Computed values

We ran r2SCAN+U on LaV3O6 in P63 and found that its ΔHf is -2.81 eV/atom. We ran DFT-r2SCAN on Sr3Sc3Sb4 in P21/m and found that its ΔHf is -1.06 eV/atom. When NaGaH4 in I41/amd is calculated with r2SCANh, the ΔHf is -0.16 eV/atom. We ran DFT-r2SCAN on Cu2RuO3 in P-1 and found that its ΔHf is -0.81 eV/atom. When Mg6Co5Zn in Imma is calculated with DFT-PBEsol, the ΔHf is -0.01 eV/atom. When Ta2MoO7 in P21/c is calculated with DFT-r2SCAN, the ΔHf is -2.79 eV/atom. We ran r2SCAN+U on NiFeHfO5 in Pmmn and found that its ΔHf is -2.12 eV/atom. We ran DFT-r2SCAN on Lu4O5 in C2 and found that its ΔHf is -3.51 eV/atom. When SbCNS3F6 in P-1 is calculated with r2SCAN+rVV10, the ΔHf is -1.39 eV/atom. When La2TiAu4O2 in Pnma is calculated with r2SCAN+rVV10, the ΔHf is -1.75 eV/atom. We ran DFT-r2SCAN on LiBO2 in P41212 and found that its ΔHf is -2.54 eV/atom. Experimentally, LiBO2 (P21/c) has a formation enthalpy of -246 kcal/mol (polycrystal, 298 K, solution calorimetry). When TlFeO(CO3) in P63/m is calculated with r2SCAN+U, the ΔHf is -1.41 eV/atom.